HgBi2F8 [C2/m] by SevenNet-l3i5 (machine-learned potential) -> VRH shear modulus G 15.15 GPa, modulus of elasticity (Hill average) 35.69 GPa, isotropic Poisson ratio (VRH) 0.178, longitudinal sound speed in the polycrystalline material 2.345 km s⁻¹, transverse elastic wave velocity in the polycrystal 1.468 km s⁻¹, elastic-constant Debye temperature T_D 188.9 K